Simulation summary

| crystal | symmetry | system | functional | remark | result |
|---|---|---|---|---|---|
| Cr4 Ge1 Si1 W2 | P4/mmm | - | HSEsol | - | mean density of states in a window of roughly ±0.4 eV centred on EF 0.374 states/eV per atom; spin polarization P close to the Fermi level -22.71 %; largest local spin magnetic moment μ_spin 1.637 μB |
| nickel selenide (NiSe) | P63/m | - | PBEsol | - | mean density of states in a window of roughly ±0.4 eV centred on EF 0.675 states/eV per atom |
| Ga1 Rh6 Sc5 | Immm | neutral scandium monovacancy (VSc) (site 3 of 3), supercell of 24 atoms | r2SCAN | - | mean density of states in a window of roughly ±0.4 eV centred on EF 0.328 states/eV per atom |
| AgCuGa | P-6m2 | - | HISS | - | mean density of states in a window of roughly ±0.4 eV centred on EF 0.240 states/eV per atom |
| tantalum disulfide (TaS2) | R-3m | scandium-for-tantalum substitution (ScTa), with 8.33% scandium | HSEsol | doubtful: the cells may differ in a second way, such as a distortion that only some of them made, so their differences needn't come from the stated change | mean density of states in a window of roughly ±0.4 eV centred on EF 0.224 states/eV per atom |
| Al2 Ba1 Pt2 | I4/mmm | - | PBEsol | - | mean density of states in a window of roughly ±0.4 eV centred on EF 0.504 states/eV per atom |
| La1 Mg1 Zn1 | P31m | nickel-for-zinc substitution (NiZn) (next to 6 La and 3 Mg), 1 in every 9 substituted | PBEsol | - | mean density of states in a window of roughly ±0.4 eV centred on EF 0.842 states/eV per atom |
| L21 ScNi2Ga | - | neutral scandium monovacancy (VSc), supercell of 32 atoms | r2SCAN | - | mean density of states in a window of roughly ±0.4 eV centred on EF 0.701 states/eV per atom |
| Cu1 Ga2 Ir4 Ni1 | P4/mmm | iron-for-nickel substitution (FeNi), 1 in every 4 substituted | r2SCAN | - | mean density of states in a window of roughly ±0.4 eV centred on EF 0.596 states/eV per atom; spin polarization P close to the Fermi level -15.89 %; total spin magnetic moment of the cell 11.04 μB; largest local spin magnetic moment μ_spin 3.438 μB |
| Ag3 Pd4 Te1 | I4/mmm | neutral silver antisite on the tellurium site (AgTe), supercell of 32 atoms | r²SCAN+SOC | - | mean density of states in a window of roughly ±0.4 eV centred on EF 0.353 states/eV per atom |
| Hf9 Nb1 O3 Ta2 | P-3m1 | - | PBEsol | - | mean density of states in a window of roughly ±0.4 eV centred on EF 0.664 states/eV per atom |
| MoSi2-type Ti2Pd | - | - | r²SCAN+rVV10 | - | mean density of states in a window of roughly ±0.4 eV centred on EF 0.682 states/eV per atom |
| Cu2GeS2Se | Imm2 | Mg substituting for Cu, 1 in 10 | PBEsol | - | mean density of states in a window of roughly ±0.4 eV centred on EF 0.124 states/eV per atom |
| Mo1 N2 Ti1 | P-3m1 | oxygen-for-nitrogen substitution (ON), 1 in every 18 substituted | r2SCAN | - | mean density of states in a window of roughly ±0.4 eV centred on EF 0.331 states/eV per atom |
| Ca2Au3InGa4 | P-4m2 | neutral Ca interstitial, 30-atom cell | HSE06 | - | mean density of states in a window of roughly ±0.4 eV centred on EF 0.320 states/eV per atom |
| Au2 Ir1 Sc1 | P4/mmm | lanthanum-for-scandium substitution (LaSc), 1 in every 8 substituted | HSE06 | - | mean density of states in a window of roughly ±0.4 eV centred on EF 0.141 states/eV per atom |